Simulation summary

- non-crystalline As2Se3, reaction As-Se + H2 → As-H + H-Se of one molecule with one As-Se bond, at one 2.52 Å bond picked for a low product, with the attacked As bonded to 3 Se, and the leaving Se to 2 As at an angle of 87° to the bond, in the product: r2SCAN+rVV10 (remark: a learned potential made the glass) Bader charge of the attacked As 0.56 e, Bader charge of the leaving Se -0.18 e, Bader charge of the molecule's attacking H -0.20 e, Bader charge of the transferred H -0.01 e